formula; symmetry; theory; result
AgRb₃Cs₄F₈; C2/m; r2SCAN; "electrons per atom (filled shells, F 2p) 5.8; band centre from the valence band top (filled shells, F 2p) -1.98 eV"
Sc3IrZn3Ge2; P-62m; r2SCAN; "electrons per atom (filled shells, Ge 4s) 1.5; band centre from the Fermi level (filled shells, Ge 4s) -8.96 eV; electrons per atom (filled shells, Ge 4p) 3.7; band centre from the Fermi level (filled shells, Ge 4p) -2.77 eV"
AcAg₂Cs₃F₉; P3̄m1; r2SCAN; "electrons per atom (filled shells, Ac 5f) 0.5; band centre from the Fermi level (filled shells, Ac 5f) -4.01 eV; electrons per atom (filled shells, F 2p) 5.6; band centre from the Fermi level (filled shells, F 2p) -3.83 eV"
NbHf₂N₃; C2/m; r2SCAN; "electrons per atom (filled shells, Hf 5d) 2.3; band centre from the Fermi level (filled shells, Hf 5d) -5.18 eV; electrons per atom (filled shells, Nb 4d) 3.7; band centre from the Fermi level (filled shells, Nb 4d) -3.71 eV; electrons per atom (filled shells, N 2p) 4.1; band centre from the Fermi level (filled shells, N 2p) -5.99 eV"
Y2Ga8Al; P4/mmm; r2SCAN; "electrons per atom (filled shells, Al 3p) 2.1; band centre from the Fermi level (filled shells, Al 3p) -5.33 eV"
NpPr₃Cs₃S₈; R3̄m; r²SCAN+rVV10; "electrons per atom (filled shells, S 3p) 4.8; band centre from the valence band top (filled shells, S 3p) -1.67 eV"
PdTe₂; Cmce; r²SCAN+rVV10; "electrons per atom (filled shells, Pd 4d) 9.1; band centre from the Fermi level (filled shells, Pd 4d) -3.96 eV; electrons per atom (filled shells, Te 5s) 1.9; band centre from the Fermi level (filled shells, Te 5s) -11.72 eV; electrons per atom (filled shells, Te 5p) 4.1; band centre from the Fermi level (filled shells, Te 5p) -3.41 eV"
K₃NaO₅N₂; Immm; r2SCAN; "electrons per atom (filled shells, K 3p) 6.0; band centre from the valence band top (filled shells, K 3p) -13.81 eV; electrons per atom (filled shells, N 2p) 2.5; band centre from the valence band top (filled shells, N 2p) -8.26 eV; electrons per atom (filled shells, O 2p) 4.4; band centre from the valence band top (filled shells, O 2p) -4.23 eV"
La2Co2Ga2C; C2/m; r2SCAN; "electrons per atom (filled shells, La 5d) 2.1; band centre from the Fermi level (filled shells, La 5d) -2.53 eV; electrons per atom (filled shells, La 4f) 0.2; band centre from the Fermi level (filled shells, La 4f) -1.92 eV; electrons per atom (filled shells, Co 3d) 7.8; band centre from the Fermi level (filled shells, Co 3d) -2.24 eV"
Ta₃La₂Ge₄; P2₁/c; r2SCAN; "electrons per atom (filled shells, Ge 4s) 1.3; band centre from the Fermi level (filled shells, Ge 4s) -8.91 eV; electrons per atom (filled shells, Ge 4p) 2.9; band centre from the Fermi level (filled shells, Ge 4p) -2.98 eV"
BiSnTi₄N₂; P6̄m2; r2SCAN; "electrons per atom (filled shells, Bi 6s) 1.7; band centre from the Fermi level (filled shells, Bi 6s) -11.90 eV; electrons per atom (filled shells, Bi 6p) 3.3; band centre from the Fermi level (filled shells, Bi 6p) -3.83 eV; electrons per atom (filled shells, N 2p) 4.1; band centre from the Fermi level (filled shells, N 2p) -5.50 eV"
Pu₂NpY₃N₆; C2/m; r2SCAN; "electrons per atom (filled shells, Y 4d) 1.5; band centre from the Fermi level (filled shells, Y 4d) -2.86 eV; electrons per atom (filled shells, Np 6d) 1.8; band centre from the Fermi level (filled shells, Np 6d) -3.24 eV; electrons per atom (filled shells, Np 5f) 3.9; band centre from the Fermi level (filled shells, Np 5f) -1.04 eV"
Sn₃MnCu₂S₈; R3̄m; r2SCAN; "electrons per atom (filled shells, Cu 3d) 9.7; band centre from the Fermi level (filled shells, Cu 3d) -2.15 eV; electrons per atom (filled shells, Mn 3d) 5.3; band centre from the Fermi level (filled shells, Mn 3d) -3.06 eV; electrons per atom (filled shells, Sn 5s) 1.2; band centre from the Fermi level (filled shells, Sn 5s) -8.88 eV"
WSc₂BiO₈; Cmmm; r2SCAN; "electrons per atom (filled shells, Bi 6s) 1.4; band centre from the Fermi level (filled shells, Bi 6s) -8.75 eV; electrons per atom (filled shells, Bi 6p) 1.1; band centre from the Fermi level (filled shells, Bi 6p) -5.06 eV; electrons per atom (filled shells, Sc 3d) 1.1; band centre from the Fermi level (filled shells, Sc 3d) -3.75 eV"
ZnNi₂Sr₂; R3̄m; r²SCAN+rVV10; "electrons per atom (filled shells, Ni 3d) 9.1; band centre from the Fermi level (filled shells, Ni 3d) -1.69 eV; electrons per atom (filled shells, Zn 3d) 10; band centre from the Fermi level (filled shells, Zn 3d) -7.26 eV"
Ca2Cu3ZnGe4; P-4m2; r2SCAN; "electrons per atom (filled shells, Ge 4p) 3.5; band centre from the Fermi level (filled shells, Ge 4p) -3.01 eV"
SnAuNi; Pnma; r2SCAN; "electrons per atom (filled shells, Ni 3d) 9.0; band centre from the Fermi level (filled shells, Ni 3d) -1.75 eV; electrons per atom (filled shells, Au 5d) 9.6; band centre from the Fermi level (filled shells, Au 5d) -4.86 eV; electrons per atom (filled shells, Sn 5s) 1.6; band centre from the Fermi level (filled shells, Sn 5s) -7.82 eV"
Th₂Na₃KTe₆; C2/m; r²SCAN+rVV10; "electrons per atom (filled shells, K 3p) 6.0; band centre from the valence band top (filled shells, K 3p) -12.99 eV; electrons per atom (filled shells, Th 6d) 2.4; electrons per atom (filled shells, Th 5f) 0.6; band centre from the valence band top (filled shells, Th 5f) -0.96 eV; electrons per atom (filled shells, Te 5s) 1.7"
Sn₂PaNa₃Se₆; C2/m; r²SCAN+rVV10; "electrons per atom (filled shells, Se 4p) 4.6; band centre from the valence band top (filled shells, Se 4p) -2.46 eV"
CoGdSi; P4/nmm; r2SCAN; "electrons per atom (filled shells, Gd 5d) 2.3; band centre from the Fermi level (filled shells, Gd 5d) -2.18 eV; electrons per atom (filled shells, Gd 4f) 7.0; band centre from the Fermi level (filled shells, Gd 4f) -4.98 eV; electrons per atom (filled shells, Co 3d) 8.0; band centre from the Fermi level (filled shells, Co 3d) -2.08 eV"
V₉Ta₄; R3̄m; r2SCAN; "electrons per atom (filled shells, Ta 5d) 4.1; band centre from the Fermi level (filled shells, Ta 5d) -1.64 eV; electrons per atom (filled shells, V 3d) 4.0; band centre from the Fermi level (filled shells, V 3d) -1.31 eV"
In₂PtMg₆; P6̄2m; r2SCAN; "electrons per atom (filled shells, Pt 5d) 9.5; band centre from the Fermi level (filled shells, Pt 5d) -3.42 eV; electrons per atom (filled shells, In 5s) 1.6; band centre from the Fermi level (filled shells, In 5s) -5.53 eV; electrons per atom (filled shells, In 5p) 3.3; band centre from the Fermi level (filled shells, In 5p) -2.46 eV"
RuSbAs; P21/c; r2SCAN; "electrons per atom (filled shells, Ru 4d) 7.5; band centre from the valence band top (filled shells, Ru 4d) -2.27 eV; electrons per atom (filled shells, Sb 5s) 1.6; band centre from the valence band top (filled shells, Sb 5s) -9.18 eV; electrons per atom (filled shells, Sb 5p) 3.0; band centre from the valence band top (filled shells, Sb 5p) -3.20 eV"
SnSrTeSe; Pmm2; r²SCAN+rVV10; "electrons per atom (filled shells, Sn 5s) 1.9; band centre from the valence band top (filled shells, Sn 5s) -6.12 eV; electrons per atom (filled shells, Sn 5p) 1.9; electrons per atom (filled shells, Te 5s) 1.8; band centre from the valence band top (filled shells, Te 5s) -11.05 eV; electrons per atom (filled shells, Te 5p) 5.0"
Rh3In2Sb; Cmcm; r2SCAN; "electrons per atom (filled shells, Sb 5s) 1.5; band centre from the Fermi level (filled shells, Sb 5s) -10.16 eV; electrons per atom (filled shells, Sb 5p) 3.0; band centre from the Fermi level (filled shells, Sb 5p) -3.99 eV"
RbFeOsP2; I-4m2; r2SCAN; "electrons per atom (filled shells, Rb 4p) 6.0; band centre from the Fermi level (filled shells, Rb 4p) -11.95 eV; electrons per atom (filled shells, Fe 3d) 6.8; band centre from the Fermi level (filled shells, Fe 3d) -2.31 eV; electrons per atom (filled shells, Os 5d) 7.1; band centre from the Fermi level (filled shells, Os 5d) -3.31 eV"
TlVS₂O₈; P3̄; r²SCAN+U; "electrons per atom (filled shells, Tl 6s) 2.0; band centre from the valence band top (filled shells, Tl 6s) -3.02 eV; electrons per atom (filled shells, Tl 6p) 0.4; band centre from the valence band top (filled shells, Tl 6p) -4.71 eV; electrons per atom (filled shells, V 3d) 3.1; band centre from the valence band top (filled shells, V 3d) -2.21 eV"
Ga₂Zn₄Zr₃; C2/m; r2SCAN; "electrons per atom (filled shells, Ga 4p) 3.0; band centre from the Fermi level (filled shells, Ga 4p) -2.74 eV"
Fe₃MnP₂; Pmc2₁; r2SCAN; "electrons per atom (filled shells, Mn 3d) 5.7; band centre from the Fermi level (filled shells, Mn 3d) -2.84 eV; electrons per atom (filled shells, Fe 3d) 6.9; band centre from the Fermi level (filled shells, Fe 3d) -2.42 eV; electrons per atom (filled shells, P 3p) 3.8; band centre from the Fermi level (filled shells, P 3p) -5.60 eV"
AlMgSr; C2/m; r2SCAN; "electrons per atom (filled shells, Al 3p) 3.3; band centre from the Fermi level (filled shells, Al 3p) -1.56 eV"
PdFe₄Zr; F4̄3m; r2SCAN; "electrons per atom (filled shells, Zr 4d) 3.2; band centre from the Fermi level (filled shells, Zr 4d) -2.40 eV; electrons per atom (filled shells, Fe 3d) 6.7; band centre from the Fermi level (filled shells, Fe 3d) -2.49 eV; electrons per atom (filled shells, Pd 4d) 9.2; band centre from the Fermi level (filled shells, Pd 4d) -3.31 eV"
Sn₂PdMgLa; I4̄m2; r2SCAN; "electrons per atom (filled shells, Sn 5s) 1.4; band centre from the Fermi level (filled shells, Sn 5s) -7.86 eV; electrons per atom (filled shells, Sn 5p) 3.2; band centre from the Fermi level (filled shells, Sn 5p) -2.66 eV"